the reaction SiH2Cl* → SiHCl* + H* on Ru/Si-terminated CsCl-type RuSi(110) was studied in harmonic transition-state theory on RPBE//rev-vdW-DF2, where its log10 of the forward rate constant in s⁻¹ (200 °C) equals 8.1, its log10 of the forward rate constant in s⁻¹ (300 °C) equals 9.1, its log10 of the forward rate constant in s⁻¹ (400 °C) equals 9.8 and its log10 of the backward rate constant in s⁻¹ (300 °C, per site at unit coverages) equals 10.5.